First-principles data

Ga3AlB2N6 (Amm2, orthorhombic), at 1 GPa | rev-vdW-DF2 | longest distance from Al to its first shell of neighbours: 1.790 Å | change in volume: -3.154 %
LaPtBi (F-43m, cubic), on the lattice of DyPtBi | DFT (PBEsol) | bulk modulus: 133 GPa